Computed values

| formula | space group | system | theory | result |
|---|---|---|---|---|
| Hf2CN | I41/amd | - | DFT-r2SCAN | volume 12 Å³/atom |
| monoclinic Hg2MoO4 (mercury(I) molybdate) | #13 | - | DFT-r2SCAN | formation energy -1.4 eV/atom |
| triclinic Sr2Se7O16 | #1 | temperature: 300 | Boltzmann equation in r²SCAN | mean width of the phonons, as a share of their frequency, at 300 K by the Boltzmann equation in r2SCAN 8.72 % |
| orthorhombic AcTaO4 | #62 | - | DFT-r2SCAN | net magnetic moment 0.0 μB/atom |
| Ni2In3SnO8 | C2/m | - | DFT-r2SCAN | formation energy -1.5 eV/atom |
| tetragonal MgGeAs2 (magnesium germanium diarsenide) | #122 | - | DFT-r2SCAN | formation energy -0.4 eV/atom |
| orthorhombic ThV4O12 | #60 | - | DFT-HSE06 | calculated least direct gap 4.22 eV |
| hexagonal Ga3O3N(10-10) surface | #176 | - | DFT-r2SCAN | surface energy 1.4 J/m2 |
| orthorhombic Ag3Ge | #51 | no spin | DFT-r2SCAN | volume 19 Å³/atom |
| rhombohedral TiVO3 | #161 | - | r²SCAN+U | calculated height of the onset of absorption above the band gap 0.33 eV; birefringence at 589 nm 0.230; refractive index at 589 nm 1.73 |
| monoclinic PdSiSe3 | #12 | - | AMSET without the carriers' screening of phonons (r²SCAN's bands fitted to HSE06's, with spin-orbit coupling) | peak power factor with holes at 900 K by AMSET along the best axis 34.6 μW/(cm K²); conductivity with 10¹⁹ holes per cm³ at 900 K by AMSET 6 S/cm; mobility with 10¹⁹ holes per cm³ at 900 K by AMSET 4 cm²/(V s) |
| orthorhombic Lu3Os | #62 | - | DFT-r2SCAN | formation energy -0.3 eV/atom |